First-principles data

With PBEsol, we obtain for H at the Σ9 (114)[1-10] symmetric tilt grain boundary in fcc Rh (0.82 solute atoms per nm²) (remark: the same calculation in r2SCAN missed its lab check) a min. E<sub>seg</sub>, E(most stable segregation site) − E(most stable site in bulk Rh) of -0.20 eV.